crystal & space group & method & remark & result \\
\hline
In4ZnHf5 & P4/mmm, no. 123 & r2SCAN & metallic, and in good metals electrons carry most of the heat & bulk modulus divided by modulus of rigidity 1.92; vl 4.01 km s⁻¹; shear-wave speed cs 2.23 km s⁻¹; Debye velocity 2.48 km s⁻¹; Debye temperature 269 K; minimum lattice thermal conductivity 0.63 W m⁻¹ K⁻¹ \\
ZrSc3O & P4/mmm, no. 123 & r2SCAN & - & mean Sc Bader volume 14.8 Å^3; mean Zr Bader volume 37.3 Å^3; mean O Bader volume 12.9 Å^3 \\
Fr4NaBr5 & I4 & r2SCAN+rVV10 & - & bromine 4p occupation number per atom 5.8; barycentre of the filled part of the Br 4p band referenced to the valence band edge Ev -0.41 eV \\
Fe21Zr2B6 & Fm-3m, no. 225 & r2SCAN & - & zirconium 4d occupation number per atom 3.2; occupied Zr 4d band center relative to the Fermi level -2.63 eV; iron 3d occupation number per atom 6.7; occupied Fe 3d band center relative to the Fermi level -2.82 eV; boron 2p occupation number per atom 3.0; occupied B 2p band center relative to the Fermi level -4.29 eV \\
AcSeO3Cl & Pnma, no. 62 & r2SCAN & - & abs(CQ) for Cl 6.00 MHz; highest Cl NQR frequency 3.07 MHz \\
AlIrCoY2 & Imm2, no. 44 & r2SCAN & - & mean Y Bader volume 15.7 Å^3; mean Co Bader volume 21.3 Å^3; mean Ir Bader volume 30.8 Å^3; mean Al Bader volume 14.4 Å^3 \\
In2HfSc & P4/mmm, no. 123 & r2SCAN & - & indium 5p occupation number per atom 2.4; occupied In 5p band center relative to the Fermi level -2.88 eV \\
TaV2B4 & Immm & r2SCAN & - & rigidity modulus 236 GPa; Young's modulus E 561 GPa; Poisson's coefficient ν 0.19; ρ 8.52 g/cm3; bulk modulus 298 GPa; universal anisotropy index (5G_V/GR + KV/KR − 6) 0.10 \\
FeNiMgLaO6 & Pc, no. 7 & r2SCAN+U & - & magnetization 0.55 T \\
C10H4Cl2N2S & P-1, no. 2 & r2SCAN+rVV10 & - & ⟨q_Bader⟩(C) 0.16 e; ⟨q_Bader⟩(H) 0.07 e; ⟨q_Bader⟩(N) -1.38 e; ⟨q_Bader⟩(S) 1.36 e; ⟨q_Bader⟩(Cl) -0.21 e \\
GaYCs2Br6 & P2_1/c, no. 14 & HSE06 & - & theoretical electronic band gap 3.97 eV \\
Ce2SrRb3O6 & C2/m, no. 12 & r2SCAN+U & - & average volume per atom 18.8 Å³ per atom \\